{"formula": "a free-standing (110) film of 8 cation layers cut from monoclinic (P21/c) Hf0.5Zr0.5O2", "case": "Hf and Zr in alternate planes, with 4 H2O taken up on each face per 38 Å² cell", "xc": "r2SCAN+rVV10", "remark": "not checked against measurements; some molecules are loosely bound and turn easily; sensitive to the arrangement of H; the k-mesh can miss a band edge", "ionization energy (IE) on the side with the higher vacuum energy [eV]": 6.82, "ionisation energy on the lower-vacuum-level side [eV]": 6.70, "electron affinity (E_vac − E_C), higher-E_vac face [eV]": 2.32, "electron affinity (E_vac − E_C), lower-E_vac surface [eV]": 2.20, "computed VBM–CBM gap (counting any surface states) [eV]": 4.5}
{"formula": "vacuum-separated HfO2 (100) slab containing 6 cation planes and constructed from the antipolar orthorhombic structure (space group Pbca)", "case": "10.0 × 5.2 × 5.0 Å cell setting, +3% equibiaxial strain, adsorbate-free", "xc": "HSE06 on r2SCAN+rVV10 geometries", "remark": "not checked against measurements; it may have no barrier to the lower form; only metastable; the k-mesh can miss a band edge", "ionisation potential averaged over the two faces [eV]": 8.17, "EA (average of both surfaces) [eV]": 2.95, "computed VBM–CBM gap (counting any surface states) [eV]": 5.2}
{"formula": "Pca2_1 ZrO2 (010) slab in vacuum (2 cation layers)", "case": "top and bottom surfaces each losing 2 O per 27 Å² cell and gaining 2 F per O lost, polar direction c", "xc": "HSE06 on r2SCAN+rVV10 geometries", "remark": "not checked against measurements; the film left that phase as it relaxed, and what it became depends on the search; the k-mesh can miss a band edge", "ionisation potential averaged over the two faces [eV]": 8.74, "EA (average of both surfaces) [eV]": 2.87, "computed VBM–CBM gap (counting any surface states) [eV]": 5.9}